According to r²SCAN+rVV10 on rescaled r²SCAN geometries, diffusion of interstitial F in Ta2C (space group #164) (remark: not checked against measurements) has a migration barrier for diffusion in three dimensions (without zero-point energy) of 5.32 eV and a migration barrier for diffusion in three dimensions (with zero-point energy from r2SCAN) of 5.31 eV.

According to r²SCAN+rVV10 on rescaled r²SCAN geometries, diffusion of interstitial O in TaSi2 (space group #180) (remark: not checked against measurements; reaching this path from the most stable site may cost more) has a migration barrier for diffusion in three dimensions (without zero-point energy) of 0.70 eV and a migration barrier for diffusion in three dimensions (with zero-point energy from r2SCAN) of 0.69 eV.